First-principles data

Compound	Space group	Case	Method	¹¹B quadrupolar coupling constant CQ [MHz]	Voronoi spin population of the atom [electrons]	Integrated p spin density inside the atomic PAW sphere [electrons]
BN	F-43m	vacancy of B next to a vacancy of N, charge +2, spin 1, about C3v symmetry, nucleus: B with 4 N at 1.56 to 1.57 Å, 2.9 Å from the atom with the most spin, mean of 6 alike	HSE06 hybrid DFT	-0.09	-0.002	-0.001